| Compound | Symmetry | Method | Total magnetic moment per atom [μB per atom] |
|---|---|---|---|
| CaB2O4 | Ima2, no. 46 | DFT (r2SCAN) | 0.00 |